{"compound": "monoclinic hafnium oxide", "space_group": "P21/c", "system": "indium-lutetium pair (In_Hf–Lu_Hf), total magnetization (μB): 0 for q = 0, 1 for q = -1", "method": "DD-r²SCAN", "remark": "one charge is never the lowest (negative U); the carrier changes its orbital on the way; one vibration describes it poorly; from an extrapolated curve; such barriers missed their lab check, and real ones can be far lower", "classical e⁻ capture barrier (CCD curve crossing, q_initial = 0) [eV]": 0.01, "Marcus barrier for electron capture in charge state 0 [eV]": 0.09}